BaCu2Ge (R-3m, No. 166)
functional: r²SCAN
enthalpy of formation: -0.3 eV/atom

Ca4SbBr5 (Cmmm, No. 65)
functional: r2SCAN+rVV10
net magnetic moment μ: 0.0 μ_B/atom

zircon-type TaBO4, temperature: 300, mass of: B, mass: 92.9
functional: Boltzmann equation in r2SCAN, with B's mass set to 92.9
relative coherence contribution to the lattice thermal conductivity at 300 K (BTE, r2SCAN, one element's mass changed): 1.26 %
four-phonon contribution to the total scattering rate of heat-carrying phonons at 300 K with one element's mass modified (BTE, r2SCAN): 1.8 %
phonon mean free path at 50% cumulative lattice thermal conductivity at 300 K (BTE, r2SCAN, one element's mass changed): 112.1 nm
BTE-calculated LTC along the a axis at 300 K using r2SCAN with one element assigned a different mass: 36.46 W/m·K
r2SCAN lattice thermal conductivity κ_lat in the b direction at 300 K from the Boltzmann transport equation with one element's mass altered: 36.46 W/m·K
phonon thermal conductivity in the c direction at 300 K from the BTE with r2SCAN force constants and one element assigned a different mass: 40.24 W/m·K

Hf2ZrSi2 (Cmmm, No. 65)
functional: r²SCAN
compression modulus: 146 GPa

Th2CN (R-3m, No. 166)
functional: r2SCAN, for the best-conducting or the mean polarisation
lowest plasmon energy for the electric field along the most conductive direction or averaged over directions: 1.44 eV

KCu2TaS4 (Ama2, No. 40)
functional: r²SCAN
cell volume per atom: 24 A^3/atom

TlBSe3 (Cc, No. 9)
functional: r2SCAN+rVV10
lattice thermal conductivity along the most conductive direction at 300 K (BTE, r2SCAN): 0.68 W/m·K

Nd2Rh3Al9(100) surface (Cmcm, No. 63)
functional: r²SCAN
γ_surf: 1.6 J m⁻²

TiV2C (Cmcm, No. 63)
functional: GGA-PBEsol
theoretical energy gap: 0.0 eV

Fe11O12 (P-1)
functional: Meep, on r2SCAN+U with the gap of HSE06
extinction ratio of the wire-grid polariser at a wavelength of 365 nm: 3.8 dB
wire-grid transmittance T at λ = 365 nm: 88 %

Ca2GaSi3 (Imm2, No. 44)
functional: linear response in r2SCAN
λep: 0.57

HfTi6Sn4 (P-6m2, No. 187)
functional: r²SCAN
largest atom-resolved magnetic moment: 1.04 μ_B
magnetisation μ0M: 0.00 T
unsigned degree of spin polarisation at EF: 0.00 %

Mg3ZnO4 (Pm-3m, No. 221)
functional: HSE
theoretical energy gap: 4.3 eV

NaErTi2O6 (Pmn21)
functional: r2SCAN+rVV10
dh: 10.6 pC/N
minimum principal piezoelectric strain coefficient for a field along the polar axis: -2.2 pC/N
maximum shear piezoelectric coefficient: 87.2 pC/N
largest squared coupling factor of the thickness-shear mode: 38.0 %

Al6C3N2 (R-3m, No. 166), temperature: 300
functional: r²SCAN
κL,c(300 K) from DFT (r2SCAN) + phonon BTE: 22.23 W/m·K

MgCdZn2Te4 (I-4, No. 82), temperature: 300, bands: hse06, carriers: electrons, doping: 19
functional: AMSET (r2SCAN's bands fitted to HSE06's, with spin-orbit coupling)
AMSET-calculated electron mobility μe at 300 K: 427 cm² V⁻¹ s⁻¹
second-best-axis μn at 300 K computed with AMSET: 429 cm² V⁻¹ s⁻¹
polar optical phonon (POP) fraction of intrinsic electron scattering at 300 K: 97 %
polar optical phonon scattering rate of electrons in the pure crystal at 300 K: 28.2 per ps
electron drift mobility μ computed using AMSET at a carrier density of 10¹⁹ cm⁻³ and 300 K: 396 cm² V⁻¹ s⁻¹
n-type electrical conductivity from AMSET at a carrier density of 10¹⁹ cm⁻³ and T = 300 K: 634 S/cm

CrP2O7 (P21, No. 4)
functional: r²SCAN
crystallographic density Dx: 3.04 g/cm³
formation energy with respect to competing phases: 12 meV/atom
cohesive energy (E_coh): 5.27 eV/atom

LaNi3Ge2 (P63/mmc, No. 194)
functional: r²SCAN
enthalpy of formation: -0.6 eV/atom

RbNa2CrO4 (I-42m, No. 121)
functional: r2SCAN+U
compression modulus: 48 GPa

NaTl3Th2Te6 (C2/m)
functional: AMSET (on r2SCAN's bands)
μe in the photodiode: 3.5 cm² V⁻¹ s⁻¹
μh (photodiode): 47.7 cm² V⁻¹ s⁻¹

Ga8BiAs7 (F-43m, No. 216)
functional: r²SCAN
lattice thermal conductivity along the most conductive direction at 300 K (BTE, r2SCAN): 18.62 W/m·K
r2SCAN isotope effect P = (κ_pure − κ_nat)/κ_nat on the lattice thermal conductivity at 300 K: 1.33 %

LaAgOTe (P4/nmm)
functional: r²SCAN
lattice contribution to the thermal conductivity along a at 300 K (Boltzmann transport, r2SCAN functional): 1.73 W/m·K
BTE-calculated b-direction phonon thermal conductivity κph at 300 K in r2SCAN: 1.73 W/m·K
κL,c(300 K) from DFT (r2SCAN) + phonon BTE: 0.69 W/m·K
phonon mean free path at 50% cumulative lattice thermal conductivity at 300 K (BTE, r2SCAN): 3.2 nm
average LTC at 300 K excluding isotope scattering, from r2SCAN Boltzmann transport calculations: 1.38 W/m·K
fractional four-phonon contribution to the inverse lifetime of heat-carrying phonons at 300 K from Boltzmann transport theory at the r2SCAN level: 13.0 %

HfTa3C4 (Cmmm, No. 65), wavelength: 633, thickness: 10
functional: GGA-PBEsol
lowest of the three principal plasma energies: 6.45 eV
intermediate-to-maximum principal plasma frequency ratio: 0.99
power reflection coefficient at 633 nm: 55 %
localized surface plasmon resonance quality factor −ε1/ε2 at 633 nm: 0.61
L* colour parameter: 69
a*: 11

Ba2LuBiO6 (R-3, No. 148)
functional: r2SCAN0
remark: without LO-TO splitting
ω_max(Γ): 744 cm-1

Zn2PN3 (Cmc21)
functional: strained cells' stresses (r2SCAN)
longitudinal elastic modulus (AMSET input): 335 GPa

Cd4ZnO5(100) surface (Cmc21, No. 36)
functional: r²SCAN
γ_surf: 1.0 J m⁻²

Sc6GeSe5 (C2/m, No. 12)
functional: phonons alone in r2SCAN, at 300 K
r2SCAN electron mean free path at 300 K, including any spin-orbit correction: 5.5 nm
resistivity due to electron-phonon scattering at 300 K: 29.57 μΩ cm

Li2HgSiO4 (I-42m, No. 121)
functional: HSE
cell volume per atom: 11 A^3/atom

InSb(P2O7)2 (Pna21, No. 33)
functional: r²SCAN
compression modulus: 64 GPa

Ag8SiS6 (Pna21, No. 33)
functional: r²SCAN
compression modulus: 50 GPa

Zr2Fe3Ge(21-30) surface (P63/mmc, No. 194)
functional: r²SCAN
γ_surf: 2.3 J m⁻²

Sc4Se3S2 (C2/m, No. 12)
functional: r2SCAN+rVV10
shear modulus μ: 46 GPa
Young's modulus E: 114 GPa